First-principles data

Task: estimate the rev-vdW-DF2 result for a Zn monomer on the bare TiN(111) surface with Ti termination (remark: the program warned about an electronic state).
Answer: nearest-neighbor Ti distance at the saddle point of the minimum-barrier hop 2.58 Å, saddle-point height over the outermost atom of the clean surface, lowest-energy hopping path 2.06 Å, Bader charge at the saddle point of the lowest-barrier hop -0.38 e and adatom local spin magnetic moment, magnitude, by Hirshfeld analysis at the saddle of the minimum-barrier hop 0.01 Bohr magnetons